DFT results

Al4Sb3As (P-43m), interstitial Cl, an ordered alloy; r²SCAN+rVV10; shortest Cl–Al separation, defect charge +1 2.26 Å
InAl3P4 (P-43m), interstitial Cl, an ordered alloy; r2SCAN (remark: the guest may have taken a host atom's site); shortest Cl–Al separation, defect charge +3 2.34 Å